{"formula": "Ba2CaBi2", "sg": "Cmc21", "xc": "r²SCAN+rVV10", "shortest Ca–Bi distance [angstrom]": 3.11, "shortest Ba–Bi distance [angstrom]": 3.51}
{"formula": "Pb2IrO6", "sg": "Pnnm, #58", "xc": "r2SCAN meta-GGA", "shortest Ir–O distance [angstrom]": 1.95, "shortest Pb–O distance [angstrom]": 2.20}
{"formula": "Cs2NbSeS2", "sg": "C2/m, #12", "xc": "r²SCAN+rVV10", "energy above the hull (EAH) [meV per atom]": 32, "E_coh [eV/atom]": 4.28, "density [g cm⁻³]": 3.85}
{"formula": "FrCmCl4", "sg": "P-1, #2", "xc": "r²SCAN+rVV10", "energy above the hull (EAH) [meV per atom]": 10, "density [g cm⁻³]": 5.40, "total magnetic moment [μB per formula unit]": 0.00, "formation energy with SOC [eV/atom]": -2.521}
{"formula": "YAu2ZnAl", "sg": "I-4m2, #119", "xc": "r2SCAN meta-GGA", "L*": 78, "CIELAB a*": 10, "b* coordinate in CIELAB colour space": 3, "CIELAB chroma C*": 11}
{"formula": "Ag25Bi3O18", "sg": "P-3, #147", "xc": "r2SCAN meta-GGA", "number of 2p electrons per oxygen atom in filled states": 5.0, "occupied O 2p band centre relative to the VBM [eV]": -3.39}
{"formula": "LaIrIn4", "sg": "Cmcm, #63", "xc": "r2SCAN meta-GGA", "L*": 79, "CIELAB a*": 1, "b* coordinate in CIELAB colour space": 2, "CIELAB chroma C*": 2}
{"formula": "LiGd2AsS2", "sg": "Immm, #71", "xc": "r2SCAN meta-GGA", "hole eff. mass (a direction) [m₀]": 0.25, "hole effective mass along the c axis [m₀]": 0.98, "hole effective mass along [010] [m₀]": 2.3}